Computed values

When a 2D form of trigonal antimony triiodide (2 ML) is calculated with rev-vdW-DF2, the valence band maximum below the vacuum level is 6.26 eV.